r2SCAN-L gives Ga replacing As (GaAs) in tetragonal ScPd5As in #123 (1 in every 4 substituted) (remark: doubtful: it includes the strain energy of another functional's geometry) a substitutional energy of -0.55 eV.
HSE06 predicts that CsNa2Bi in R-3m has a calculated widest band gap in the vicinity of the Fermi level of 0.350 eV and a calculated ε(lowest unoccupied) − ε(highest occupied) of 0.350 eV.
HSE06 gives the (100) surface of Np in P4/nmm (4.6 Å film) a calculated energy band gap of 0.00 eV. Experimentally, bulk Np (β, P4/nmm) has a band gap of 0 eV (metallic, no gap).
LDA predicts that the monoclinic YBiO4 (001) surface in #13 (d_slab = 5.4 Å) has an ionization energy of 7.49 eV.
rev-vdW-DF2 gives the cubic Au2Al (110) surface in #225 (d_slab = 17.0 Å) (remark: doubtful: it includes the strain energy of another functional's geometry) a γ_surf of 1.06 J m-2.
r2SCAN gives the orthorhombic Y2GaTe (001) surface in #63 (d_slab = 8.2 Å) a γ_surf of 1.09 J m-2.
PBEsol+SOC predicts that the hexagonal AmCl3 (0001) surface in #176 (d_slab = 8.2 Å) (remark: doubtful) has a work function of 5.76 eV.
r2SCAN predicts that tetragonal CoSn2 in #140 has an a-axis lattice constant of 6.311 Å, a lattice parameter c of 5.427 Å, a D_calc of 9.107 g/cc, an average distance from each atom to its closest neighbor of 2.714 Å and a smallest interatomic separation of 2.714 Å. As measured, CoSn2 (I4/mcm) has a = 6.36, c = 5.45 Å (CuAl2 type, X-ray diffraction).
rVV10 gives rhombohedral Pt3NiSe8 in #166 a density of states within about 0.4 eV of the Fermi energy of 0.291 states/eV per atom.
rev-vdW-DF2 gives a neutral missing Zn atom (VZn) in cubic LaScZn4 in #216 (periodic cell with 24 atoms) a density of states within about 0.4 eV of the Fermi energy of 0.774 states/eV per atom.
r2SCAN predicts that In replacing Mg (InMg) in tetragonal MgZr6Al in #123 (1 in every 4 substituted) has a density of states within about 0.4 eV of the Fermi energy of 0.857 states/eV per atom.
SevenNet-0 (machine-learned potential) predicts that orthorhombic BaPbMgF6 in #63 has a formation enthalpy of -3.24 eV/atom.
PBEsol predicts that Hg replacing In (Hg_In) in wolframite-type InVO4 in #13 (1 in every 4 substituted) has a substitutional energy of 4.46 eV.
PBEsol gives the tetragonal BaCuGe3 (100) surface in #107 (d_slab = 6.8 Å) a work function of 3.76 eV.
HSE06 predicts that the (010) surface of BaCu2Te2 in Pnma (6.6 Å film) has an electron affinity χ of 2.59 eV.
HSE06 gives the monoclinic Sc2AlNbO7 (010) surface in #8 (d_slab = 4.4 Å) an average distance from each atom to its closest neighbor of 1.825 Å, a slab thickness d between the centres of the outermost atoms of 3.140 Å and a smallest interatomic separation of 1.736 Å.